First-principles data

Task: estimate the HSE06-D3(BJ)//r2SCAN+rVV10 result for the reaction Al(NMe2)* + F* + HNMe2(g) → Al(NMe2)2* + HF(g) at a top Al atom (originally bonded to 4 F and 2 O) on amorphous-phase AlOF (reconstructed surface, 1.39 nm² cell) (remark: not checked against measurements; one site of one small amorphous model).
Answer: reaction energy for uptake of the ligand 0.83 eV

Task: estimate the ωB97M-V//r2SCAN+rVV10 result for the reaction Al* + F* + SiH4(g) → AlH* + SiH3F(g) at a top Al atom (originally bonded to 2 O and 2 F) on amorphous Al2O3 with 7.2 F per nm² (1.11 nm² cell) (remark: not checked against measurements; one patch of a glass that a learned potential made; the surface is metastable, as it has a lower form).
Answer: reaction energy for uptake of the ligand 0.60 eV

Q: What does HSE06-D3(BJ)//r2SCAN+rVV10 give for the reaction Sc* + F* + HCl(g) → ScCl* + HF(g) at a top Sc atom (originally bonded to 6 F) on hexacoordinate site on the (100) face of ScF3 (surface unit cell of 1.62 nm²) (remark: not checked against measurements)?
A: The reaction energy for uptake of the ligand is 0.04 eV.

Task: estimate the rev-vdW-DF2//r2SCAN+rVV10 result for the reaction La(CH3COO)* + F* + CH3COOH(g) → La(CH3COO)2* + HF(g) at a top La atom (originally bonded to 9 F) on LaF3(0001) surface (surface unit cell of 1.33 nm²) (remark: not checked against measurements).
Answer: reaction energy for uptake of the ligand -0.13 eV

Task: estimate the r2SCAN+rVV10 result for the reaction In* + F* + SiCl4(g) → InCl* + SiFCl3(g) at a top In atom (originally bonded to 3 O and 3 F) on fluorinated bixbyite In2O3(111), with 3.4 F per nm² (1.78 nm² cell) (remark: not checked against measurements).
Answer: reaction energy for uptake of the ligand -0.93 eV

Q: What does HSE06-D3(BJ)//r2SCAN+rVV10 give for the reaction Al(NMe2)* + F* + HNMe2(g) → Al(NMe2)2* + HF(g) at the added Al atom (originally bonded to 5 F) on α-AlF3(01-12) plus one AlF3 unit (surface unit cell of 1.92 nm²) (remark: not checked against measurements)?
A: The reaction energy for uptake of the ligand is 0.78 eV.

Task: estimate the HSE06-D3(BJ)//r2SCAN+rVV10 result for the reaction GaCl3(py)* + pyridine(g) → GaCl3(py)2* (py = pyridine) at a top Ga atom (originally bonded to 3 O) on clean β-Ga2O3(010) (surface unit cell of 1.37 nm²) (remark: not checked against measurements; a state may be metastable; crowded by its periodic images; the surface is metastable, as it has a lower form).
Answer: reaction energy for uptake of the ligand -0.59 eV

Q: What does ωB97M-V//r2SCAN+rVV10 give for the reaction Y(OCH3)2* + F* + Si(CH3)3(OCH3)(g) → Y(OCH3)3* + SiF(CH3)3(g) at a top Y atom (originally bonded to 8 F) on YF3(010) (1.66 nm² cell) (remark: not checked against measurements; a state may be metastable)?
A: The reaction energy for uptake of the ligand is 0.36 eV.

Task: estimate the RPBE//r2SCAN+rVV10 result for the reaction Co(CH3)* + Cl* + CH4(g) → Co(CH3)2* + HCl(g) at a top Co atom (originally bonded to 5 Cl) on CoCl2(10-14) surface (surface unit cell of 1.49 nm²) (remark: not checked against measurements; another spin state is close in energy; its electronic state is in doubt).
Answer: reaction energy for uptake of the ligand 1.01 eV

Task: estimate the HSE06-D3(BJ)//r2SCAN+rVV10 result for the reaction Ga(OCH3)2* + F* + Si(CH3)3(OCH3)(g) → Ga(OCH3)3* + SiF(CH3)3(g) at a top Ga atom (originally bonded to 5 F) on (01-12) GaF3 at the fivefold site (surface unit cell of 2.01 nm²) (remark: not checked against measurements; a state may be metastable).
Answer: reaction energy for uptake of the ligand 0.14 eV

Q: What does RPBE//r2SCAN+rVV10 give for the reaction Ru* + Hhfac(g) → Ru(hfac)* + 0.5 H2(g) at the added Ru atom (originally bonded to 3 Ru) on Ru(0001) with an adatom (1.57 nm² cell) (remark: not checked against measurements; its electronic state is in doubt)?
A: The reaction energy for uptake of the ligand is 0.56 eV.

Task: estimate the r2SCAN+rVV10 result for the reaction Hf(C2H5)2* + Cl* + C2H6(g) → Hf(C2H5)3* + HCl(g) at a top Hf atom (originally bonded to 4 O and 3 Cl) on chlorinated m-HfO2(-111) with 9.2 Cl/nm² (surface unit cell of 1.31 nm²) (remark: not checked against measurements; includes the strain of a crowded layer; may include a rearrangement of the surface).
Answer: reaction energy for uptake of the ligand 2.64 eV

Task: estimate the r2SCAN+rVV10 result for the reaction Hf* + F* + CH4(g) → Hf(CH3)* + HF(g) at a top Hf atom (originally bonded to 6 F) on HfF4(100) surface (surface unit cell of 1.52 nm²) (remark: not checked against measurements).
Answer: reaction energy for uptake of the ligand 2.35 eV

Task: estimate the rev-vdW-DF2//r2SCAN+rVV10 result for the reaction Zn* + F* + CF3COOH(g) → Zn(CF3COO)* + HF(g) at a top Zn atom (originally bonded to 4 F and 1 O) on fluorinated wurtzite ZnO(10-10), with 11.9 F per nm² (1.34 nm² cell) (remark: not checked against measurements; the surface is metastable, as it has a lower form).
Answer: reaction energy for uptake of the ligand -0.12 eV

Q: What does HSE06-D3(BJ)//r2SCAN+rVV10 give for the reaction Mg* + Cl* + HI(g) → MgI* + HCl(g) at a top Mg atom (originally bonded to 5 Cl) on MgCl2(10-14) surface (surface unit cell of 1.56 nm²) (remark: not checked against measurements)?
A: The reaction energy for uptake of the ligand is -0.03 eV.

Q: What does rev-vdW-DF2//r2SCAN+rVV10 give for the reaction Zr(NMe2)2* + F* + Ga(NMe2)3(g) → Zr(NMe2)3* + GaF(NMe2)2(g) at a top Zr atom (originally bonded to already come out onto the surface, 6.4 Å from its site, and has 6 F) on surface-fluorinated monoclinic ZrO2(-111) (F coverage: 18.0 atoms/nm²) (reconstructed surface, 1.33 nm² cell) (remark: not checked against measurements; includes a rearrangement of the surface; the surface has many rebuilt forms, and lower ones may exist; the surface is metastable, as it has a lower form)?
A: The reaction energy for uptake of the ligand is 0.67 eV.

Task: estimate the RPBE//r2SCAN+rVV10 result for the reaction Hf(hfac)3* + F* + Hhfac(g) → Hf(hfac)4* + HF(g) at a top Hf atom (originally bonded to 6 F) on HfF4(100) surface (surface unit cell of 1.52 nm²) (remark: not checked against measurements; a state may be metastable; crowded by its periodic images).
Answer: reaction energy for uptake of the ligand -0.42 eV

Task: estimate the RPBE//r2SCAN+rVV10 result for the reaction La* + HCOOH(g) → La(HCOO)* + H* (on O) at a top La atom (originally bonded to 6 O) on clean (0001) face of hexagonal-phase La2O3 (surface unit cell of 1.20 nm²) (remark: not checked against measurements).
Answer: reaction energy for uptake of the ligand -1.04 eV

Task: estimate the RPBE//r2SCAN+rVV10 result for the reaction Zr* + F* + Al(CH3)3(g) → Zr(CH3)* + AlF(CH3)2(g) at a top Zr atom (originally bonded to 6 F) on (-111) crystal plane of beta-phase ZrF4, as a surface (surface unit cell of 1.80 nm²) (remark: not checked against measurements).
Answer: reaction energy for uptake of the ligand 0.48 eV

Task: estimate the HSE06-D3(BJ)//r2SCAN+rVV10 result for the reaction Sr* + F* + Sn(acac)2(g) → Sr(acac)* + SnF(acac)(g) at a top Sr atom (originally bonded to 7 F) on SrF2(111) surface (surface unit cell of 1.29 nm²) (remark: not checked against measurements).
Answer: reaction energy for uptake of the ligand 0.10 eV

Q: What does ωB97M-V//r2SCAN+rVV10 give for the reaction Ti(HCOO)2* + HCOOH(g) → Ti(HCOO)3* + H* (on O) at a top Ti atom (originally bonded to 5 O) on adsorbate-free rutile-type TiO2(110) (surface unit cell of 1.15 nm²) (remark: not checked against measurements; a state may be metastable; sensitive to the slab's thickness)?
A: The reaction energy for uptake of the ligand is -0.65 eV.

Q: What does ωB97M-V//r2SCAN+rVV10 give for the reaction Sn* + pyridine(g) → Sn(py)* (py = pyridine) at a top Sn atom (originally bonded to 6 F) on SnF4(001) surface (surface unit cell of 1.65 nm²) (remark: not checked against measurements)?
A: The reaction energy for uptake of the ligand is -1.86 eV.